Calculated properties

| Formula | Space group | Case | Functional | Remark | Result |
|---|---|---|---|---|---|
| CuCd$_{2}$As$_{2}$O$_{8}$ | P$\bar{1}$ | - | PBEsol+U | - | maximum atom-resolved spin moment 0.670 μ_B |
| aluminum vanadate | F$\bar{4}$3m | - | DFT (r2SCAN) | - | average volume per atom 21.0 A^3/atom |
| PrAuSn | P6$_{3}$mc | same cell size and shape as PrAuGe | DFT (PBEsol) | - | mean nearest-neighbour (NN) spacing 2.750 angstrom; average Sn-site bond length (3 nearest neighbors) 2.641 angstrom |
| LaCu$_{2}$Ag$_{3}$ | P6/mmm | same cell size and shape as LaPt$_{2}$Ag$_{3}$ | DFT (r2SCAN) | - | mean nearest-neighbour (NN) spacing 2.822 angstrom; average Cu-site bond length (12 nearest neighbors) 2.976 angstrom |
| La2Ir2Ni | Immm | - | HSE03 | - | calculated electronic band gap 0.00 eV |
| ordered Mg$_{0.5}$Hg$_{0.5}$Te | P$\bar{4}$m2 | - | HISS | - | mixing energy relative to HgTe and MgTe in the F$\bar{4}$3m structure 8.079 meV/atom |
| copper(III) oxide | Fdd2 | - | DFT (r2SCAN) | - | softest optical mode frequency at q = 0 (negative if unstable) 155.2 cm⁻¹; orientation-averaged phonon thermal conductivity at 300 K 27.95 W m⁻¹ K⁻¹; directionally averaged lattice thermal conductivity at 300 K without isotope scattering 28.71 W m⁻¹ K⁻¹ |
| B20 manganese monosilicide | P2$_{1}$3 | - | PET-OMat-S (machine-learned potential) | - | softest optical mode frequency at q = 0 (negative if unstable) 194.8 cm⁻¹ |
| Mg2HgZnTe4 | Pmm2 | - | DFT (PBEsol) | - | average volume per atom 32.2 A^3/atom |
| orthorhombic zirconium molybdate | - | uniaxial strain ε = +2% along [010] | PBEsol+U | - | calculated E$_{g}$^dir 3.508 eV |
| Al$_{2}$Se$_{5}$ | I4/m | - | DFT (r2SCAN) | without LO-TO splitting | highest optical phonon frequency at Γ 417 cm⁻¹ |
| Ti$_{2}$MoAl | Fm$\bar{3}$m | - | DFT (PBEsol) | - | ΔE$_{f}$ -0.32 eV per atom |
| CaInAlCl$_{4}$F$_{2}$ | C2 | - | DFT (r2SCAN) | - | ε$_{∞}$ (isotropic average) 2.819; n$_{∞}$ (orientational average) 1.679 |
| NaLuAs$_{2}$O$_{7}$ | C2 | - | DFT (PBEsol) | - | calculated electronic band gap 3.56 eV |
| ordered WSi$_{0.75}$Ge$_{1.25}$ | Imm2 | - | BLYP | - | mean density of states in a window of roughly ±0.4 eV centred on E$_{F}$ 0.217 states/eV per atom |
| As2EuMg2 | P-3m1, #164 | -0.5% (0001) biaxial strain | CHGNet 0.3.0 (machine-learned potential) | - | strain energy 0.302 meV/atom; mean biaxial stress (tension positive) -0.379 GPa |
| ZrTi$_{2}$AlB | P4/mmm | - | r²SCAN+SOC | - | ΔE$_{f}$ -0.43 eV per atom |
| Sr$_{2}$MgAlIn$_{2}$ | Cm | - | DFT (PBEsol) | - | average volume per atom 28.0 A^3/atom |
| tin carbide | P4$_{2}$/mnm | under uniaxial strain of +1% in the [001] direction, other dimensions fixed | DFT (r2SCAN) | - | calculated electronic band gap 1.15 eV |
| Cd$_{4}$SnTe$_{5}$ | R$\bar{3}$m | - | MACE-MPA-0 (machine-learned potential) | - | bulk modulus B$_{0}$ 43 GPa |
| La6ZnCd3 | Amm2 | - | DFT (PBEsol) | - | bulk modulus B$_{0}$ 37 GPa |
| SnGeSi | P3m1 | +1% isotropic strain within the (0001) plane | SevenNet-l3i5 (machine-learned potential) | - | average volume per atom 26.3 A^3/atom |
| ordered Ga$_{0.5}$Al$_{0.5}$N | R$\bar{3}$m | under 3 GPa | hybrid DFT (HSE06) | - | calculated electronic band gap 3.52 eV |
| silicon monosulfide | Cmc2$_{1}$ | +1% isotropic strain within the (010) plane | PBEsol+D3(BJ) | - | average volume per atom 20.6 A^3/atom |